Ti$_{8}$Ru$_{5}$Ir in P1, #1 was studied in HSE06 hybrid DFT (remark: doubtful: it includes the strain energy of another functional's geometry), where its ΔH$_{mix}$ relative to Ti$_{4}$Ir$_{3}$ (R$\bar{3}$) and Ti$_{4}$Ru$_{3}$ (R$\bar{3}$) equals -28.27 meV/atom.